DFT results

Q: What does HSE06 give for AlWO4 in C2/m?
A: The computed min. direct gap is 2.39 eV, the D_calc is 7.73 g/cm3 and the E_hull (compound itself excluded from the hull) is -15 meV atom⁻¹.
Experimentally, it has a density of 7.69 g/cm³ (single crystal).